At the r2SCAN + spin-orbit coupling level, Rb2PbZn2S4 [No. 12] shows a valence-band spin splitting Δv of 0.00 meV, a valence-band spin-splitting coefficient α of 0.00 eV Å, a magnitude of the conduction-band spin splitting of 0.00 meV and a k-linear conduction-band spin-splitting coefficient of 0.00 eV Å.
At the r2SCAN + spin-orbit coupling level, BaH2S8 [No. 2] shows a valence-band spin splitting Δv of 0.00 meV, a valence-band spin-splitting coefficient α of 0.00 eV Å, a magnitude of the conduction-band spin splitting of 0.00 meV and a k-linear conduction-band spin-splitting coefficient of 0.00 eV Å.
According to r2SCAN + spin-orbit coupling, rubidium bichromate (Rb2Cr2O7) [No. 15] has a valence-band spin splitting Δv of 0.00 meV, a valence-band spin-splitting coefficient α of 0.00 eV Å, a magnitude of the conduction-band spin splitting of 0.00 meV and a k-linear conduction-band spin-splitting coefficient of 0.00 eV Å.
At the r2SCAN + spin-orbit coupling level, C12H19NO4 [P21] shows a valence-band spin splitting Δv of 0.00 meV and a magnitude of the conduction-band spin splitting of 0.00 meV.
At the r2SCAN + spin-orbit coupling level, ordered Ca3Sb1.5As0.5 [No. 14] shows a valence-band spin splitting Δv of 0.00 meV, a valence-band spin-splitting coefficient α of 0.00 eV Å, a magnitude of the conduction-band spin splitting of 0.00 meV and a k-linear conduction-band spin-splitting coefficient of 0.00 eV Å.
According to r2SCAN + spin-orbit coupling, Ag2AtF·H2O [No. 4] has a valence-band spin splitting Δv of 39 meV, a valence-band spin-splitting coefficient α of 0.50 eV Å, a magnitude of the conduction-band spin splitting of 4 meV and a k-linear conduction-band spin-splitting coefficient of 0.29 eV Å.
According to r2SCAN + spin-orbit coupling, C13H14BrNO3 [C2] has a valence-band spin splitting Δv of 4 meV and a magnitude of the conduction-band spin splitting of 0.00 meV.
According to r2SCAN + spin-orbit coupling, barium tellurate (BaTeO4) [No. 88] has a valence-band spin splitting Δv of 0.00 meV, a valence-band spin-splitting coefficient α of 0.00 eV Å, a magnitude of the conduction-band spin splitting of 0.00 meV and a k-linear conduction-band spin-splitting coefficient of 0.00 eV Å.